PET-MAD-S 1.6+D3(BJ) (machine-learned potential) gives FrLiMgTeSe [C222₁] an isotropic shear modulus μ (Hill approximation) of 14.77 GPa, a VRH-averaged elastic modulus E of 36.12 GPa, a Poisson's ratio (Voigt–Reuss–Hill average) of 0.223, a longitudinal sound velocity vl (polycrystalline) of 2.909 km/s, a polycrystalline transverse sound velocity of 1.738 km/s and a Debye temperature (elastic) of 181.7 K.
DFT (PBEsol) gives RuNiGaSi [Pmmm] (using the RuNiGaAl cell parameters) a magnetic moment of 0.00 μ_B/atom.